{"formula": "Sc8O3N5", "sg": "R-3m", "xc": "DFT-r2SCAN", "electronic density of states at the Fermi level N(E_F) [per eV per atom]": 0.24}
{"formula": "GaMgPdY", "sg": "F-43m", "xc": "DFT-r2SCAN", "electronic density of states at the Fermi level N(E_F) [per eV per atom]": 0.50}
{"formula": "InNTi4", "sg": "Cmcm", "xc": "DFT-r2SCAN", "electronic density of states at the Fermi level N(E_F) [per eV per atom]": 0.60}
{"formula": "As2Hf7P2", "sg": "Imm2", "xc": "DFT-r2SCAN", "electronic density of states at the Fermi level N(E_F) [per eV per atom]": 0.52}
{"formula": "AuBaGe2Pd", "sg": "P4/nmm", "xc": "DFT-r2SCAN", "electronic density of states at the Fermi level N(E_F) [per eV per atom]": 0.51}
{"formula": "Rh2Sc3Zn", "sg": "P4/mmm", "xc": "DFT-r2SCAN", "electronic density of states at the Fermi level N(E_F) [per eV per atom]": 0.41}
{"formula": "LaRuY", "sg": "P21/c", "xc": "DFT-r2SCAN", "electronic density of states at the Fermi level N(E_F) [per eV per atom]": 0.49}
{"formula": "C5Ni2Sc4", "sg": "Pmm2", "xc": "DFT-r2SCAN", "electronic density of states at the Fermi level N(E_F) [per eV per atom]": 0.21}
{"formula": "Ag2BiGeS4", "sg": "Pmn21", "xc": "r2SCAN+rVV10", "electronic density of states at the Fermi level N(E_F) [per eV per atom]": 0.17}
{"formula": "Zr6Fe2Zn", "sg": "Immm", "xc": "DFT-r2SCAN", "electronic density of states at the Fermi level N(E_F) [per eV per atom]": 0.76}
{"formula": "Au2CaGa2Zr", "sg": "P-6m2", "xc": "DFT-r2SCAN", "electronic density of states at the Fermi level N(E_F) [per eV per atom]": 0.23}
{"formula": "HfTiZn2", "sg": "Fm-3m", "xc": "DFT-r2SCAN", "electronic density of states at the Fermi level N(E_F) [per eV per atom]": 0.22}
{"formula": "AgAlBa2Mg6", "sg": "R-3m", "xc": "DFT-r2SCAN", "electronic density of states at the Fermi level N(E_F) [per eV per atom]": 0.46}
{"formula": "Al3Y2", "sg": "Cmce", "xc": "DFT-r2SCAN", "electronic density of states at the Fermi level N(E_F) [per eV per atom]": 0.70}
{"formula": "GaV2", "sg": "Cmcm", "xc": "DFT-r2SCAN", "electronic density of states at the Fermi level N(E_F) [per eV per atom]": 0.66}
{"formula": "Mg6Ni", "sg": "P-1", "xc": "DFT-r2SCAN", "electronic density of states at the Fermi level N(E_F) [per eV per atom]": 0.31}
{"formula": "Sc2Si", "sg": "P4/nmm", "xc": "DFT-r2SCAN", "electronic density of states at the Fermi level N(E_F) [per eV per atom]": 0.65}
{"formula": "BiCu3O4", "sg": "Pm-3n", "xc": "r2SCAN+U", "electronic density of states at the Fermi level N(E_F) [per eV per atom]": 0.23}
{"formula": "FePd6Zr", "sg": "P4/mmm", "xc": "DFT-r2SCAN", "electronic density of states at the Fermi level N(E_F) [per eV per atom]": 0.30}
{"formula": "Bi3Ca5", "sg": "P63/mcm", "xc": "r2SCAN+rVV10", "electronic density of states at the Fermi level N(E_F) [per eV per atom]": 0.10}
{"formula": "Ba2Zn6Si3", "sg": "P-62m", "xc": "DFT-r2SCAN", "electronic density of states at the Fermi level N(E_F) [per eV per atom]": 0.24}
{"formula": "CoTiV", "sg": "Cmcm", "xc": "DFT-r2SCAN", "electronic density of states at the Fermi level N(E_F) [per eV per atom]": 0.72}
{"formula": "Cr2Rh3Ir3", "sg": "P-6m2", "xc": "DFT-r2SCAN", "electronic density of states at the Fermi level N(E_F) [per eV per atom]": 0.89}
{"formula": "B2Ru5SbSc2", "sg": "P4/mbm", "xc": "DFT-r2SCAN", "electronic density of states at the Fermi level N(E_F) [per eV per atom]": 0.53}
{"formula": "Mn3NbTa2", "sg": "P4/mmm", "xc": "DFT-r2SCAN", "electronic density of states at the Fermi level N(E_F) [per eV per atom]": 0.25}
{"formula": "NiPt12Cu6", "sg": "R-3", "xc": "DFT-r2SCAN", "electronic density of states at the Fermi level N(E_F) [per eV per atom]": 0.74}
{"formula": "Al5LaPt2", "sg": "Immm", "xc": "DFT-r2SCAN", "electronic density of states at the Fermi level N(E_F) [per eV per atom]": 0.26}
{"formula": "YRh2PtB", "sg": "P4/mmm", "xc": "DFT-r2SCAN", "electronic density of states at the Fermi level N(E_F) [per eV per atom]": 0.038}
{"formula": "NiPd2Y8", "sg": "C2/m", "xc": "DFT-r2SCAN", "electronic density of states at the Fermi level N(E_F) [per eV per atom]": 0.89}
{"formula": "Hf4S8Sr", "sg": "C2/m", "xc": "r2SCAN+rVV10", "electronic density of states at the Fermi level N(E_F) [per eV per atom]": 0.33}
{"formula": "AgEuS3Sc", "sg": "C2/m", "xc": "DFT-r2SCAN", "electronic density of states at the Fermi level N(E_F) [per eV per atom]": 0.25}
{"formula": "AgBiGaIn", "sg": "F-43m", "xc": "DFT-r2SCAN", "electronic density of states at the Fermi level N(E_F) [per eV per atom]": 0.18}